Simulation summary

Formula	Space group	Case	Method	Remark	Electron effective mass [m₀]
ZrSn3O8	Immm	-	DFT-r2SCAN	-	0.29
Tl2ZrBr6	C2/m	-	TM	-	1.59
Sn2ZrF8	C2/m	two-dimensional (2D) nanosheet, 1 layer	DFT (LDA)	doubtful	1.98
Pb2Zr3O8	C2/m	-	DFT-r2SCAN	-	1.42